Calculated properties

compound	space group	method	remark	result
AlMg4Sn	P4/mmm	rVV10	without LO-TO splitting	highest zone-center phonon 263 cm⁻¹
CsF4K2Tl	Cm	r2SCAN+D3(BJ)-ATM	-	formation energy -2.63 eV per atom